Calculated properties

| compound | method | remark | result |
|---|---|---|---|
| a-Zr-Ti-Ba-O (cation ratio Zr:Ti:Ba = 50:30:20) | r2SCAN+rVV10 | a learned potential made the glass | mass density 4.908 g cm⁻³; Young's modulus E 97.1 GPa; cation coordination number (mean) 6.30; avg. bond length 2.244 Å; formation energy per atom -3.52 eV/atom |
| a-Si-B-Ti-O (cation ratio Si:B:Ti = 58:33:9) | r2SCAN+rVV10 | a learned potential made the glass | mass density 2.202 g cm⁻³; Young's modulus E 45.4 GPa; cation coordination number (mean) 3.70; avg. bond length 1.572 Å; formation energy per atom -2.85 eV/atom |
| amorphous Ti50Zr45Hf5 oxide | r2SCAN with HSE06's shift | a learned potential made the glass | calculated Tauc optical gap 4.22 eV; optical constant n at 633 nm 2.305 |
| amorphous arsenic-tellurium-selenium (5 at.% As, 20 at.% Te and 75 at.% Se) | r2SCAN with HSE06's shift | a learned potential made the glass | optical constant n at 1550 nm 3.211 |
| amorphous arsenic-tellurium-selenium (5 at.% As, 10 at.% Te and 85 at.% Se) | r2SCAN with HSE06's shift | a learned potential made the glass; this method failed a lab check: Tauc gap, between like materials | calculated Tauc optical gap 1.30 eV |
| a-Al25.1Si8.4Y8.4O40.7N17.5 | r²SCAN | a learned potential made the glass | static dielectric constant ε0 10.3 |
| amorphous zirconium-tungsten-nitrogen (50 at.% Zr, 22 at.% W and 28 at.% N) | r²SCAN | a learned potential made the glass | mass density 9.064 g cm⁻³; mean coordination number ⟨r⟩ 10.6; avg. bond length 2.851 Å; formation energy per atom -0.708 eV/atom |
| amorphous arsenic-antimony-selenium (17 at.% As, 50 at.% Sb and 33 at.% Se) | r2SCAN with HSE06's shift | a learned potential made the glass | optical constant n at 1550 nm 4.690 |
| a-Al35.5Y5.5B4.5O27.3N27.3 | r2SCAN with HSE06's shift | a learned potential made the glass | calculated Tauc optical gap 4.44 eV; optical constant n at 633 nm 1.921 |
| a-SiB6.333C6.667N2.667 (3.247 g/cc) | r2SCAN+rVV10 | a learned potential made the glass | mean coordination number ⟨r⟩ 4.19; avg. bond length 1.617 Å; formation energy per atom 0.121 eV/atom; scalar pressure 26 GPa |
| amorphous boron-carbon-nitrogen (60 at.% B, 35 at.% C and 5 at.% N, 2.503 g/cc) | r2SCAN with HSE06's shift | a learned potential made the glass; this method failed a lab check: refractive index | optical constant n at 633 nm 3.122 |
| amorphous Bi66Nb34 oxide | r2SCAN+rVV10 | a learned potential made the glass | mass density 7.197 g cm⁻³; Young's modulus E 51.6 GPa; cation coordination number (mean) 5.58; avg. bond length 2.205 Å; formation energy per atom -1.99 eV/atom |